First-principles data

Task: estimate the PBEsol result for SnPt6Ta (No. 123) (on the lattice of TaPt6Ga).
Answer: electronic density of states near the Fermi level (within about 0.2 eV) 0.525 states/eV per atom, shear modulus (VRH average) 101.1 GPa, Young's modulus E in the Hill approximation 273.8 GPa, elastic tensor component C11 434.9 GPa, elastic tensor component C12 248.5 GPa and elastic tensor component C13 257.1 GPa

Q: What does r2SCAN+D4 give for CdCa (No. 62) (on the lattice of CaZn)?
A: The electronic density of states near the Fermi level (within about 0.2 eV) is 0.709 states/eV per atom.

Task: estimate the PBEsol result for Cu4CaAs2 (No. 166) (+2.4% shear strain between [11-20] and [1-100]).
Answer: electronic density of states near the Fermi level (within about 0.2 eV) 0.216 states/eV per atom, elastic strain energy 1.437 meV per atom and shear stress 1.226 GPa

Task: estimate the LDA result for Pt4CoNi5 (P4/mmm).
Answer: electronic density of states near the Fermi level (within about 0.2 eV) 1.574 states/eV per atom, degree of spin polarisation around EF -38.79 %, shear modulus (VRH average) 104.6 GPa, Young's modulus E in the Hill approximation 277.1 GPa, elastic tensor component C11 440.3 GPa and elastic tensor component C12 170.7 GPa

Q: What does r2SCAN give for Bi2YbO4I (No. 123) (remark: doubtful: two programs disagree under PBEsol)?
A: The electronic density of states near the Fermi level (within about 0.2 eV) is 0.472 states/eV per atom.

Task: estimate the LAK result for Ta2Si (No. 139).
Answer: electronic density of states near the Fermi level (within about 0.2 eV) 0.403 states/eV per atom and average electron speed at the Fermi level 6.252 10⁵ m/s

Task: estimate the r2SCAN+rVV10 result for VHf2S2Se4 (No. 164).
Answer: electronic density of states near the Fermi level (within about 0.2 eV) 0.239 states/eV per atom, degree of spin polarisation around EF 77.18 % and largest local spin magnetic moment μ_spin 1.425 μB

Q: What does WC+SOC give for Zn4Sc3Si2 (No. 189)?
A: The electronic density of states near the Fermi level (within about 0.2 eV) is 0.372 states/eV per atom.

Q: What does r2SCAN give for Re5Ta4Ti (No. 123) (on the lattice of TiTa4Mn5)?
A: The electronic density of states near the Fermi level (within about 0.2 eV) is 0.434 states/eV per atom, the shear modulus (VRH average) is 208.0 GPa, the Young's modulus E in the Hill approximation is 545.6 GPa, the elastic tensor component C11 is 780.4 GPa, the elastic tensor component C12 is 330.8 GPa and the elastic tensor component C13 is 332.8 GPa.

Task: estimate the LDA result for Al2AgNi (No. 44).
Answer: electronic density of states near the Fermi level (within about 0.2 eV) 0.391 states/eV per atom and average electron speed at the Fermi level 6.917 10⁵ m/s

Q: What does r2SCAN give for MnNi7 (Fm-3m)?
A: The electronic density of states near the Fermi level (within about 0.2 eV) is 0.899 states/eV per atom, the degree of spin polarisation around EF is -69.55 % and the largest local spin magnetic moment μ_spin is 3.586 μB.

Q: What does MS2 give for Zn2Au2La (No. 139)?
A: The electronic density of states near the Fermi level (within about 0.2 eV) is 0.556 states/eV per atom.

Q: What does LDA give for P2Br3I3 (No. 174) (at 3 GPa)?
A: The electronic density of states near the Fermi level (within about 0.2 eV) is 0.619 states/eV per atom.

Task: estimate the LAK result for PtSnNbS6 (No. 156) (at 1 GPa).
Answer: electronic density of states near the Fermi level (within about 0.2 eV) 0.258 states/eV per atom

Task: estimate the TM result for ZnCuPt2 (No. 65).
Answer: electronic density of states near the Fermi level (within about 0.2 eV) 0.393 states/eV per atom, average electron speed at the Fermi level 6.605 10⁵ m/s and energy relative to the I4/mmm phase 4.41 meV per atom

Q: What does HSE06 give for Y4La4Ba (No. 139)?
A: The electronic density of states near the Fermi level (within about 0.2 eV) is 1.359 states/eV per atom.

Q: What does PBEsol give for ZnMg2S2Te (No. 156) (on the lattice of Mg2SnS2Te)?
A: The electronic density of states near the Fermi level (within about 0.2 eV) is 0.124 states/eV per atom.

Q: What does rVV10 give for Co2PdRu2Mn (No. 99) (on the lattice of MnFe2PdCo2)?
A: The electronic density of states near the Fermi level (within about 0.2 eV) is 1.292 states/eV per atom, the degree of spin polarisation around EF is -9.45 %, the largest local spin magnetic moment μ_spin is 3.119 μB, the E_MCA (positive: easy axis, negative: easy plane) is -0.048 meV per atom, the K_MCA (> 0 for an easy axis) is -0.607 MJ/m³ and the mL (most magnetic element) is 0.026 μB.

Q: What does LDA give for GeSi6C (No. 38)?
A: The electronic density of states near the Fermi level (within about 0.2 eV) is 0.125 states/eV per atom.

Q: What does PBEsol give for Zr2Ta3CN4 (No. 156) (on the lattice of Ta3Nb2CN4)?
A: The electronic density of states near the Fermi level (within about 0.2 eV) is 0.466 states/eV per atom.

Task: estimate the r2SCAN+rVV10 result for PtNbSe2Te2 (No. 164).
Answer: electronic density of states near the Fermi level (within about 0.2 eV) 0.401 states/eV per atom

Task: estimate the SG4 result for Sc3C2 (No. 166) (at 5 GPa).
Answer: electronic density of states near the Fermi level (within about 0.2 eV) 0.429 states/eV per atom

Q: What does LAK give for Ga2Pt4ScMg (No. 38) (on the lattice of MgScPt4Si2)?
A: The electronic density of states near the Fermi level (within about 0.2 eV) is 0.300 states/eV per atom.

Q: What does optPBE-vdW give for Al4IrCo2 (No. 166)?
A: The electronic density of states near the Fermi level (within about 0.2 eV) is 0.626 states/eV per atom.